At the ωB97M-V/SMD//B3LYP-D4 level, the aqueous oxidation of the Si-Si bond of SiH2(OH)-SiH2PH2 (a cluster model of phosphorus-doped silicon) by peracetic acid (3 further explicit waters, etchant at 1 mol/L, multistep oxidation) (remark: this method missed its lab check) shows a gas-phase electronic energy component of the Gibbs free energy of activation at 25 °C of 15.8 kJ mol⁻¹, a ΔΔG‡_solv (continuum model, 25 °C) of 1.2 kJ mol⁻¹, a ΔZPVE term in ΔG‡ (25 °C) of 7.7 kJ mol⁻¹, a finite-temperature enthalpy correction to the Gibbs free energy barrier (without ZPVE) at 25 °C of -4.1 kJ mol⁻¹ and a ΔG‡ − ΔH‡ at 25 °C (entropic term, −TΔS‡) of 63.0 kJ mol⁻¹. At the r2SCAN+rVV10 level, the reaction Mo(CO)6 → Mo(CO)5* + CO at a full inhibitor layer of benzenethiol (bound by PhSH + OH* → C6H5S* + H2O; 2.7 per nm²) on amorphous Al2O3 with 7.2 OH per nm² (1.11 nm² cell) (remark: not checked against measurements; one patch of a glass that a learned potential made; the slab has a lower form) shows a reaction energy with the products still adsorbed, referenced to the separated reactants of 1.41 eV and a reaction energy from the separated reactants to the separated products of 1.18 eV. At the r2SCAN + SOC + Boltzmann transport with a constant mean free path level, cubic ReO3 (r2SCAN structure) (remark: the same calculation in r2SCAN missed its lab check) shows an apparent Hall density at T = 295 K based on the magnitude of the average RH of 2.53 ×10²² cm⁻³ and a Hall mobility per nm of mean free path at 295 K of 1.84 cm²/(V s). According to r2SCAN+rVV10, a single adatom of Co on Mo(110) with one quarter of its top-layer sites taken by Ni (remark: the added element's arrangement is assumed) has a nearest-neighbour distance to Ni at the preferred adsorption site of 2.29 Å, an adatom height at the lowest-energy site, relative to the outermost atom of the clean surface of 1.47 Å, a Bader charge at the preferred adsorption site of -0.18 e and an adatom spin moment magnitude (Hirshfeld) at the preferred adsorption site of 2.00 Bohr magnetons. According to r2SCAN-D4//ωB97X-D3(BJ), the gas-phase dissociative electron attachment e⁻ + CF3CF2CHF2 → n-C3F7 + H⁻ (parent molecule: 1,1,1,2,2,3,3-heptafluoropropane) (remark: not checked against measurements) has a thermochemical threshold at 0 K of 3.40 eV. According to B3LYP-D4/C-PCM, the second intermediate formed during Si–N scission of the Si3N4 model cluster Si(NH2)F2-N(SiH3)2 by OH⁻ in water (3 further explicit waters, etchant at 1 mol/L, associative path; at this point: adduct) has a distance between the central Si and the leaving N of 1.753 Å, a Si–O distance to the incoming group of 1.638 Å and an angle θ between the newly formed bond and the bond to the leaving group (LG) of 122 °. At the ωB97X-D3(BJ) level, the gas-phase reaction Al(CH3CH(CH3)O)(CH3)2 + HOSiH2OSiH2OH → Al(OSiH2OSiH2OH)(CH3)2 + CH3CH(CH3)OH (second reactant: a molecular model of a pair of neighbouring silanols; surface modeled: silica) shows a reacting Al-O bond length in reactant 1 of 1.70 Å, a first-reactant Mayer bond order for the Al–O bond that undergoes reaction of 1.14, a Hirshfeld partial charge on the Al atom of the first reactant of 0.61 e, a H-O distance (shorter reacting bond in the second reactant) of 0.96 Å, a H-O Mayer bond order (shorter reacting bond in the second reactant) of 0.94 and a H-O distance (longer reacting bond in the second reactant) of 0.97 Å. According to r2SCAN+rVV10, wz-ZnO with a cation-site Mg concentration of 16.7% ((0001) film at +2% biaxial strain, one quasi-random Zn40Mg8O48 cell) (remark: not checked against measurements) has a kt^2 of 18.1 %. According to HSE06-D3(BJ)//r2SCAN+rVV10, the ligand transfer O* + NbF5 → O-NbF4* + F*, which hands F to a top Hf atom (originally bonded to 5 O) on adsorbate-free amorphous HfO2 (1.19 nm² cell) (remark: not checked against measurements; a ligand has nearly transferred in the adsorbed state; one patch of a glass that a learned potential made) has an adsorption energy before reaction (negative if bound) of -3.52 eV. According to DFT (r2SCAN), the 98 O atoms in amorphous In-Ga-Zn oxide (In:Ga:Zn = 2:2:1) (defect-free, quenched sample 8) (remark: not checked against measurements; a learned potential made the glass) has an initial-state ⟨ΔEB⟩ for O 1s (10 sites coordinated by 1 In, 1 Ga and 1 Zn, relative to ⟨EB⟩ of all O sites) of -0.17 eV and an initial-state ⟨ΔEB⟩ for O 1s (4 sites coordinated by 1 In, 1 Ga and 2 Zn, relative to ⟨EB⟩ of all O sites) of 0.22 eV. At the scalar-relativistic r2SCAN level, the isolated neutral Li–N diatomic system (lowest electronic state found, positive if the N end is positive) shows a μ at 1.2 Å separation of -4.03 D, a μ at 1.3 Å separation of -4.33 D, a μ at 1.4 Å separation of -4.66 D and a μ at 1.5 Å separation of -5.02 D. At the HSE06 on r2SCAN+rVV10 geometries level, the (10-10)-plane 180° domain wall of wz-Al0.500Mg0.250Zr0.250N (the zigzag inversion boundary IDB*, one random arrangement of 216 sites) (remark: not checked against measurements) shows a domain-wall energy of 137 mJ/m² and a mean Eb for domain wall motion by one step, wall kept flat of 219 mJ/m². At the RPBE-D3//r2SCAN+rVV10 level, CO adsorbed on Si(100)-(2×1), with one OH and one H on each dimer, and every OH on the same side of the row (coverage 0.85 per nm², reacted: its C on 2 Si, inserted into a surface bond, and in the surface 1 Si-Si bond opened) (remark: not checked against measurements; other products may be lower) shows an E_ads for reactive adsorption from the gas phase (negative if exothermic) of -0.32 eV. According to PBE0-D3(BJ)//ωB97X-D3(BJ), the gas-phase dissociative electron attachment e⁻ + SH(NEtMe) → SH⁻ + NEtMe (remark: not checked against measurements) has a thermochemical threshold at 0 K of 0.22 eV. According to B2GP-PLYP-D3(BJ)//ωB97X-D3(BJ), gaseous SiFI (name: fluoroiodosilylene) (remark: not checked against measurements) has a vertical EA of 0.87 eV, an adiabatic electron affinity (EA_a) of 1.14 eV and an anion vertical detachment energy of 1.29 eV. According to B3LYP-D4/C-PCM with no outer waters, [GeF3(OH)3]2− in water (octahedral, singlet) has a largest harmonic wavenumber of 3812 cm⁻¹.